Calculated properties

Compound & Case & Theory & Remark & Bond length Mn-O [Å] & Shortest bond length Mn-O (to the surface) [Å] & Longest bond length Mn-O (to the surface) [Å] & Height above the adsorbate-free surface's top heavy atom [Å] \\
\hline
α-cristobalite SiO2(101) slab with single (Q3) silanols at a coverage of 4.9 nm⁻² & Mn atom (in CHMnO2; bonded to O, and to 3 O of the surface) of the adsorbed product of the step O-Mn(EtCp)* + HCOOH → O-Mn(O2CH)* + EtCpH (earlier: Mn(EtCp)2 binds at O-H and loses EtCp as EtCpH), 0.61 nm⁻² coverage & r²SCAN+rVV10 & the product may have lower forms & 2.00 & 1.89 & 2.40 & 0.4 \\